{"formula": "PtCd2Zn", "sg": "Pmm2, no. 25", "xc": "DFT (r2SCAN)", "mean atomic volume [Å3/atom]": 17.3}
{"formula": "AgPt", "sg": "Pmmn", "case": "2 + 2 superlattice", "xc": "EAM (force field)", "remark": "doubtful: it relaxed to a cell whose proportions differ from the given one's by over 8%", "mean atomic volume [Å3/atom]": 15.6}
{"formula": "MoSe2", "case": "isolated sheet, two layers, parallel, Se over a hollow", "xc": "DFT-PBE", "remark": "doubtful", "conduction band minimum below the vacuum level [eV]": 3.90}
{"formula": "VTe2", "case": "isolated sheet, two layers, parallel, Te over a hollow", "xc": "DFT (LDA)", "maximum site-projected spin moment [μ_B]": 0.736}